{"compound": "amorphous Ga-Zn mixed oxide with a molar Ga-to-Zn ratio of 1:1", "system": "O atom (bonded to 3 Ga; 2.57 Å from the defect) at interstitial H (charge -1; as H on metal; nearest metals Ga at 1.5 Å, Zn at 2.1 Å, Ga at 2.7 Å, Zn at 2.9 Å and Ga at 3.1 Å)", "method": "r2SCAN meta-GGA", "remark": "not checked against measurements; a learned potential made the glass; usually not the lowest form at this charge; without the cell's charged background, about 0.2 eV higher per unit of positive charge; with the core hole its sign may differ", "ΔE_B(O 1s, initial state) with respect to the pristine-film O average [eV]": 0.10, "O 1s binding energy shift without final-state effects, relative to the same atom in the absence of the defect [eV]": -0.73}
{"compound": "hexagonal wurtzite ZnO(0001) slab between the N-terminated (111) surfaces of two TiN electrodes shorted together", "system": "slab spanning 8 cation planes, NaCl-structure TiN constrained to the film's in-plane lattice, one domain", "method": "r2SCAN+rVV10", "remark": "not checked against measurements", "average out-of-plane polar displacement of cations relative to anions in the bulk [Å]": 0.63}
{"compound": "interstitial boron impurity just beneath the (100) face of molybdenum", "system": "1.3 B/nm², most stable site at a depth of 2.15–4.3 Å", "method": "rev-vdW-DF2", "max. host atom displacement [Å]": 0.56, "lattice distortion energy of the host [eV]": 1.79}
{"compound": "gas-phase protolysis SiH(CH3)3 + CH3C(O)OH → Si(CH3)3(OC(CH3)(O)) + H2", "method": "transition-state theory with Eckart tunneling on PW6B95-D3(BJ)//ωB97X-D3(BJ)", "remark": "the same calculation in ωB97M-V missed its lab check on rates", "log10 rate constant (cm3 molecule-1 s-1, 100 °C, high-P limit)": -29.9, "log10 rate constant (cm3 molecule-1 s-1, 200 °C, high-P limit)": -26.7, "log10 rate constant (cm3 molecule-1 s-1, 300 °C, high-P limit)": -24.6, "log10 rate constant (cm3 molecule-1 s-1, 400 °C, high-P limit)": -23.1}
{"compound": "Si0.5Ge0.5(100)-(2×1), with one Cl on each dimer atom", "system": "N atom (in H8NSi3; bonded to 3 Si) of reacted trisilylamine (split into ClH8NSi3 (with Cl from the slab, with no bond to the surface) and H (on Ge)), coverage 0.82 per nm²", "method": "r2SCAN+rVV10", "remark": "one random arrangement of the alloy; other products may be lower", "minimum bond distance r_min(N–Si) [Å]": 1.71, "max. N-Si bond distance [Å]": 1.75, "height along the surface normal, measured from the adsorbate-free slab's topmost heavy atom [Å]": 3.2}
{"compound": "shorted Hf0.5Zr0.5O2-based FeCAP (Pca21 phase, (111) orientation) with Pt(111) electrodes", "system": "6 cation planes thick, ordered alloy, fcc Pt strained to fit the film, abrupt single-domain model, polarization counted from cubic fluorite, with W in place of all the outermost cations and 1 O added for each outermost cation at its top interface, polarized toward the top interface, planes counted from the interface that the polarization points away from", "method": "r2SCAN+rVV10", "remark": "not checked against measurements; an electrode reconstructed; the film became distorted at an interface", "out-of-plane component of the cation–anion relative polar displacement for cation layer 1 [Å]": 0.09, "out-of-plane component of the cation–anion relative polar displacement for cation layer 2 [Å]": 0.14, "out-of-plane component of the cation–anion relative polar displacement for cation layer 3 [Å]": 0.14, "out-of-plane component of the cation–anion relative polar displacement for cation layer 4 [Å]": 0.14, "out-of-plane component of the cation–anion relative polar displacement for cation layer 5 [Å]": 0.12, "out-of-plane component of the cation–anion relative polar displacement for cation layer 6 [Å]": 0.30}
{"compound": "layered hexagonal phase of BeO with a zinc cation fraction of 25%, constrained to stay flat", "system": "cell and ions relaxed to zero stress, single Be36Zn12O48 SQS cell", "method": "r2SCAN+rVV10", "mean net Bader charge of Be [e]": 1.76, "mean net Bader charge of Zn [e]": 1.30, "mean net Bader charge of O [e]": -1.65}
{"compound": "a-In–Ga–Zn–O with cation ratio In:Ga:Zn = 1:4:1", "system": "O atom (bonded to 1 In and 2 Ga; 2.55 Å from the defect) at an O vacancy holding one H (charge -1; as H on metal; the missing O was bonded to 3 Ga; nearest metals Ga at 1.7 Å, Ga at 1.7 Å, Ga at 1.7 Å, Ga at 3.5 Å and Ga at 3.7 Å)", "method": "r2SCAN meta-GGA", "remark": "not checked against measurements; a learned potential made the glass; metals trap two of the electrons, and in HSE06 such forms are almost never as stable as charge +1; without the cell's charged background, about 0.2 eV higher per unit of positive charge; with the core hole its sign may differ", "ΔE_B(O 1s, initial state) with respect to the pristine-film O average [eV]": -0.01, "O 1s binding energy shift without final-state effects, relative to the same atom in the absence of the defect [eV]": 0.29}
{"compound": "reaction Ir(hfac)(CO)2* → Ir(CO)2* + hfac* on Ir(111) precovered with 7.4 Si per nm²", "system": "1.61 nm² cell, hfac: hexafluoroacetylacetonate", "method": "harmonic transition-state theory on optB88-vdW//rev-vdW-DF2", "remark": "the same calculation in rev-vdW-DF2 missed its lab check on clean surfaces' barriers; the surface itself rearranges; only an estimate, as no saddle converged; may be too fast, as any rise to the separated fragments isn't counted", "log10 k_fwd (s⁻¹) at 200 °C": -3.8, "log10 k_fwd (s⁻¹) at 300 °C": -0.9, "log10 k_fwd (s⁻¹) at 400 °C": 1.2}
{"compound": "MoCl5 on mono-F-terminated Si(100)-(2×1), both dimer atoms carrying one F each", "system": "molecular adsorbate, areal density 0.85 nm⁻²", "method": "r2SCAN+rVV10", "remark": "at best metastable, as a reacted form is lower in r2SCAN+rVV10", "E_def(surface) [eV]": 0.20, "adsorbate distortion energy [eV]": 0.20, "E_int between the deformed adsorbate and surface [eV]": -1.09, "non-local van der Waals contribution to the adsorption energy [eV]": -0.54, "change in zero-point energy upon adsorption [eV]": 0.03, "highest normal-mode wavenumber of the adsorbate in the harmonic approximation [cm-1]": 458}
{"compound": "gaseous GeCl2(NMe2)", "system": "name: dichloro(dimethylamido)germanium", "method": "G0W0@ωB97X-D3(BJ)//ωB97X-D3(BJ)", "remark": "not checked against measurements", "negative of the energy of occupied level 13 relative to vacuum, counted from the highest, degenerate levels grouped [eV]": 13.9, "negative of the energy of occupied level 14 relative to vacuum, counted from the highest, degenerate levels grouped [eV]": 14.5, "negative of the energy of occupied level 15 relative to vacuum, counted from the highest, degenerate levels grouped [eV]": 15.7, "negative of the energy of occupied level 16 relative to vacuum, counted from the highest, degenerate levels grouped [eV]": 15.9, "negative of the energy of occupied level 17 relative to vacuum, counted from the highest, degenerate levels grouped [eV]": 16.2, "negative of the energy of occupied level 18 relative to vacuum, counted from the highest, degenerate levels grouped [eV]": 17.6}
{"compound": "amorphous Ga-Zn oxide (Ga:Zn = 2:1)", "system": "O atom (bonded to 1 Ga and 2 Zn; to 2 Ga and 2 Zn without the defect; 3.68 Å from the defect) at interstitial H (charge +1; as a hydroxyl; nearest metals Zn at 2.3 Å, Ga at 2.4 Å, Ga at 2.9 Å, Zn at 3.0 Å and Ga at 3.1 Å)", "method": "LAK on r2SCAN geometries", "remark": "such values missed their lab check; a learned potential made the glass; includes a lasting rearrangement of the glass", "¹⁷O NMR quadrupolar coupling parameter C_Q [MHz]": -3.42}
{"compound": "α-cristobalite SiO2(101) surface with 4.9 single silanol groups per nm²", "system": "Fe atom (in C5H5FeO3; bonded to 3 C, and to 2 O of the surface) of the adsorbed product of the step O-Fe(C5H5)* + O3 → O-Fe(C5H5O3)* (earlier: FeCp2 binds at O-H and loses Cp as CpH), surface coverage 0.61 nm⁻²", "method": "r2SCAN on r2SCAN+rVV10 geometries", "remark": "the product may have lower forms; less sure, as electrons probably drifted into a level that the hole pulls down", "final-state partial charge on Fe from Bader analysis, including the charge of the core hole [e]": 1.15, "μ_spin(Fe) with the core hole [μB]": 1.88, "screening electrons gained by the adsorbate with the core hole (Bader count, which overstates charge transfer)": 0.26}
{"compound": "an O dangling bond (backed by two Al) near the interface of amorphous Al2O3 on monolayer MoS2", "system": "1.7 Å into the amorphous Al2O3 from interface 1, total charge 0, reaction: O-H + H′2 → O-H′ + HH′", "method": "HISS", "remark": "one path at one site in one model; an end point may not be fully relaxed; not checked against measurements", "energy of the transition state relative to the final state [eV]": 1.27}
{"compound": "reaction Al(Me-amd)* → Al* + Me-amd* on Al/Ru-terminated RuAl(110)", "system": "Me-amd: N,N'-dimethylacetamidinate", "method": "rev-vdW-DF2", "remark": "DFT didn't follow the whole path", "d_TS(Al-N), breaking bond [Å]": 2.87, "rigid-slab imaginary frequency at the first-order saddle point, given as a positive number [cm-1]": 123, "q_Bader(ads) at the TS [e]": 0.05, "ΔE_ZPE‡ for the forward reaction [eV]": -0.04}
{"compound": "InGaZnO4 (space group R3m) with 4% Si substitution on the Ga sublattice (4.9×10²⁰ cm⁻³)", "system": "Ga/Zn layer-ordered crystal, periodic neutral dopants, pristine r2SCAN cell, no SOC", "method": "r2SCAN meta-GGA", "remark": "not checked against measurements", "band velocity at E_F normalised to the undoped value after correction for band folding by the dopant array": 1, "fraction of spectral weight remaining in the unfolded band at the Fermi surface (FS) [%]": 99, "silicon admixture in the band at the Fermi energy [%]": 0.4, "projected weight of the undoped band on the atom to be replaced, at the Fermi surface [%]": 0.6}
{"compound": "Zn at the Σ9 (221)[1-10] symmetric tilt grain boundary in fcc Rh", "system": "substituting for Rh, 4.62 solute atoms per nm²", "method": "LAK + Landauer transport", "remark": "the same calculation in r2SCAN missed its lab check on pure metals' clean boundaries; may not be converged", "solute-induced increase in specific grain boundary resistance [fΩ m²]": 0.18, "areal resistance [fΩ m²]": 0.577, "mean reflection coefficient for electrons [%]": 56.8, "areal Landauer conductance [×10¹⁵ S/m²]": 0.9838}
{"compound": "an O vacancy with added SH near the interface of amorphous Al2O3 on amorphous InGaZnO4", "system": "0.6 Å into the amorphous Al2O3 from interface 1", "method": "HISS", "remark": "one site in one model; a lower structure may be missing; the passivant doesn't stay bonded at the defect; its depth differs with its charge; not checked against measurements", "dissociation energy into the defect plus a free SH radical (positive if bound), charge +2 conserved [eV]": -0.84}
{"compound": "fluorinated monoclinic HfO2(001), with 7.6 bridging F per nm²", "system": "F atom (in ClF2; bonded to Cl; F-Cl 1.65 Å) of reacted ClF3 (split into ClF2 (on O) and F (on Hf)), coverage 0.95 per nm²", "method": "HSE06 ΔSCF on r2SCAN+rVV10 geometries", "remark": "its lab check passed, but had no case like this; one of several forms of this termination; the surface is metastable, as it has a lower form; other products may be lower; less sure, as electrons probably drifted into a level that the hole pulls down", "E_B(F 1s) (adsorbate-free surface E_vac = 0, calibrated to one experimental line) [eV]": 692.76}
{"compound": "amorphous In-Zn oxide (In:Zn = 1:3)", "system": "O atom (bonded to 2 In and 2 Zn; to 3 In and 1 Zn without the defect; 3.77 Å from the defect) at interstitial H (charge -1; as a hydroxyl; nearest metals Zn at 2.3 Å, Zn at 2.4 Å, Zn at 2.4 Å, In at 2.7 Å and Zn at 2.8 Å)", "method": "r2SCAN meta-GGA", "remark": "such values missed their lab check; a learned potential made the glass; it may ionize in a larger cell; metals trap two of the electrons, and in HSE06 such forms are almost never as stable as charge +1; includes a lasting rearrangement of the glass", "¹⁷O NMR quadrupolar coupling parameter C_Q [MHz]": -3.31, "EFG asymmetry parameter η": 0.41}
{"compound": "w-aluminium nitride", "system": "Mg–vacancy defect pair (Mg_Al–Vac_N), charge +1, spin 1/2, about Cs symmetry, nucleus: Al with 3 N at 1.83 to 1.85 Å, with the most spin, mean of 2 alike", "method": "PBEsol on HSE06 geometries", "²⁷Al quadrupolar coupling constant [MHz]": 21.9, "spin density integrated over the atom's Voronoi cell [electrons]": 0.208}
{"compound": "Mn diffusion along the coincidence-site-lattice interface between Cu(111) and N-terminated WC-structured TaN(0001)", "system": "4:3 coincidence cell, rotation angle 30°, TaN strained by -0.6% and -0.6%", "method": "RPBE", "remark": "the same calculation in r2SCAN missed its lab check; an idealized interface", "substitutional manganese energy relative to the most stable manganese state there [eV]": 0.00, "energy of the Mn_Cu–V_Cu pair relative to the most stable Mn state there [eV]": 0.18}
{"compound": "β-Si3N4 (0001) face with 6.0 NH2/nm² plus 6.0 NH/nm², after 6.0/nm² of the NH2 were swapped for F", "system": "one impact of a neutral 25 eV Ar atom, normal incidence aimed 0.14 Å from H and 0.53 Å from N, these being 0.7 Å above and 0.2 Å below the top respectively, slab at 0 K", "method": "r2SCAN molecular dynamics", "remark": "the total energy wasn't well conserved; one trajectory, not a mean", "energy of the most energetic Si recoil in the target [eV]": 1.78, "energy of the most energetic N recoil in the target [eV]": 4.63, "energy of the most energetic H recoil in the target [eV]": 1.96, "energy of the most energetic F recoil in the target [eV]": 0.59}
{"compound": "Si dangling bond (backed by three C) with added O near the interface of nitrided SiO2 on the polar faces of 4H-SiC", "system": "0.7 Å into 4H-SiC from interface 1, Si face (0001) of 4H-SiC against nitrided SiO2", "method": "r2SCAN meta-GGA", "remark": "one site in one model; shallow levels aren't counted; a lower structure may be missing; the passivant also bonds to other atoms", "charge state stable throughout the bandgap of 4H-SiC [e]": -1}
{"compound": "inward diffusion of F at the Si/Ti-terminated TiSi(210) surface", "system": "axes b < c < a, 1.0 F atoms/nm², from its most stable site up to 2.15 Å deep to that 2.15 to 4.3 Å deep", "method": "RPBE on rescaled rev-vdW-DF2 geometries", "remark": "not checked against measurements; a host atom moved far off its site; the saddle leads to a state with a displaced host atom", "E_a (overall, without ZPE) [eV]": 1.06}
{"compound": "amorphous Ga2O3", "system": "O atom (bonded to 3 Ga; 2.82 Å from the defect) at interstitial H (charge +1; as a hydroxyl; nearest metals Ga at 2.4 Å, Ga at 2.5 Å, Ga at 2.8 Å, Ga at 3.0 Å and Ga at 3.1 Å)", "method": "r2SCAN meta-GGA", "remark": "not checked against measurements; a learned potential made the glass; includes a lasting rearrangement of the glass; without the cell's charged background, about 0.2 eV higher per unit of positive charge; with the core hole its sign may differ", "ΔE_B(O 1s, initial state) with respect to the pristine-film O average [eV]": 0.22, "O 1s binding energy shift without final-state effects, relative to the same atom in the absence of the defect [eV]": 0.74}
{"compound": "adsorbate-free Ge(100) with buckled Ge-Ge dimers in a p(2×2) arrangement", "system": "Cl atom (bonded to Ge of the surface; one of 2 alike) of the adsorbed product of the step MoO2Cl* → MoO2* + Cl* (earlier: MoO2Cl2 dissociates at its bond to Cl), surface coverage 0.78 nm⁻²", "method": "PBEsol ΔSCF on r2SCAN+rVV10 geometries", "remark": "its lab check passed, but had no case like this; the product may have lower forms", "E_B(Cl 2p3/2) (adsorbate-free surface E_vac = 0, calibrated to one experimental line) [eV]": 203.05}
{"compound": "single H trapped at an O vacancy in amorphous In–Hf–O with an In:Hf cation ratio of 5:1", "system": "averaged over sites", "method": "r2SCAN meta-GGA", "remark": "a learned potential made the glass; not checked against measurements; the RPA puts such levels lower in energy; leaves out sites that trap nothing, so probably too deep for the whole film; some of its traps are shallow in r2SCAN, and may ionise in a larger cell", "transition level ε(+/−) measured down from the CBM [eV]": -0.82, "+1/-1 defect level depth below the conduction band edge (positive = below E_C), after any hop to a lower-energy site in each charge state [eV]": -0.91}
{"compound": "amorphous In-Zn mixed oxide with a molar In-to-Zn ratio of 2:1", "system": "In atom (bonded to 5 O; 3.50 Å from the defect) at an O vacancy holding two H (charge 0; as two H on metals; the missing O was bonded to 4 In; nearest metals In at 2.1 Å, In at 2.3 Å, In at 2.4 Å, In at 2.8 Å and Zn at 3.7 Å)", "method": "r2SCAN meta-GGA", "remark": "not checked against measurements; a learned potential made the glass; with the core hole its sign may differ", "ΔE_B(In 1s, initial state) with respect to the pristine-film In average [eV]": -0.18, "In 1s binding energy shift without final-state effects, relative to the same atom in the absence of the defect [eV]": -0.10}
{"compound": "hydroxylated wurtzite ZnO(0001) (5.6 bridging OH/nm²)", "system": "O atom (bonded to H and C, and to Zn of the surface; donating an H bond to O) of intact adsorbed HCOOH, surface coverage 0.92 nm⁻²", "method": "r2SCAN ΔSCF on r2SCAN+rVV10 geometries", "remark": "the slab has an unscreened polarization field; the slab's own field lowers the top's lines by roughly 0.2 eV against the substrate's; at best metastable, as a reacted form is lower; a bond of the surface opens", "E_B(O 1s) (adsorbate-free surface E_vac = 0, calibrated to one experimental line) [eV]": 535.82, "ΔE_B(O 1s) relative to the substrate line [eV]": 2.54, "initial-state contribution to the O 1s core-level shift relative to the substrate peak [eV]": 1.26}
{"compound": "cyclo[CH(SiI3)CHCHCHCH] adsorbed on Mo/Si-terminated tetragonal MoSi2(110)", "method": "detailed balance with unit sticking on optB88-vdW//rev-vdW-DF2", "remark": "the same calculation in rev-vdW-DF2 missed its lab check on binding energies; some starts fell apart, so it may be short-lived", "log10 of the desorption rate constant in s⁻¹ at 200 °C": -13.2, "log10 of the desorption rate constant in s⁻¹ at 300 °C": -7.7, "log10 of the desorption rate constant in s⁻¹ at 400 °C": -3.9}
{"compound": "monoclinic ZrO2", "space_group": "P21/c", "system": "Ta on Zr's site next to interstitial H, charge +1, spin 1/2, about C1 symmetry, nucleus: Zr with 7 O at 2.05 to 2.25 Å, 3.4 Å from the atom with the most spin", "method": "HSE06 hybrid DFT", "remark": "not checked against measurements; this charge is never the stable one", "⁹¹Zr quadrupole coupling constant C_Q [MHz]": -25.1, "EFG asymmetry parameter η": 0.11}